Simulation summary

Task: estimate the PBEsol result for MgO8Ta2Zr (space group No. 15).
Answer: formation enthalpy -3.07 eV per atom

Q: What does r2SCAN give for Al6BaFe2Si3 (space group No. 191)?
A: The formation enthalpy is -0.30 eV per atom.

Task: estimate the r2SCAN+rVV10 result for B2O6Te (space group No. 2).
Answer: D_calc 4.29 g cm⁻³ and cohesive energy Ec 5.42 eV per atom

Q: What does r2SCAN+rVV10 give for magnesium thiogallate (space group No. 166)?
A: The magnetization M is 0.00 μB/atom.

Task: estimate the r2SCAN result for AsFe6Ga (space group No. 187).
Answer: maximum on-site magnetic moment 2.72 μB, Js 1.84 T, unsigned degree of spin polarisation at EF 39 % and energy change from FM to the most stable non-FM ordering 69 meV per magnetic atom

Task: estimate the HSE06 result for VO2F (space group P1).
Answer: computed direct gap Eg^dir 3.16 eV

Q: What does r2SCAN give for Ba4KNb3S12 (space group No. 173)?
A: The formation enthalpy is -1.70 eV per atom.

Q: What does r2SCAN+rVV10 give for Cl6GePb2 (space group No. 19)?
A: The computed direct gap Eg^dir is 3.81 eV.

Q: What does HSE06 give for NaSnP (space group P63mc)?
A: The computed direct gap Eg^dir is 1.70 eV.

Task: estimate the r2SCAN result for NaHgIn2 (space group P4/mmm).
Answer: cell volume per atom 24.4 Å³/atom

Task: estimate the r2SCAN+rVV10 result for NaNbN2 (space group I-42d).
Answer: cell volume per atom 15.4 Å³/atom

In experiments on Mg3P2 (Ia-3), the density is 2.055 g/cm³.
Task: estimate the r2SCAN+rVV10 result for Mg3P2 (space group R-3c).
Answer: D_calc 2.17 g cm⁻³, formation energy ΔEcp relative to the most competing phases 69 meV/atom and cohesive energy Ec 3.25 eV per atom